First-principles data

r2SCAN gives CsNiCrF6 in Imma a magnetization M of 0.00 Bohr magnetons per atom.
r2SCAN predicts that NiCo2Ru in No. 156 has a magnetization M of 1.02 Bohr magnetons per atom.